crystal & space group & system & functional & result & experimental value \\
\hline
RhSn2 & Fm-3m & - & r2SCAN & density 8.817 g/cm³; mean distance to the nearest neighbour 2.751 Å; lattice constant a 6.353 Å; shortest distance from Rh to another atom 2.751 Å & RhSn2 (CoGe2 type): density = 9.39 g/cm³ (low-temperature form) \\
trigonal CoPdAu2In & #156 & +1% uniaxial strain parallel to [0001] & HISS & computed band gap 0.00 eV & - \\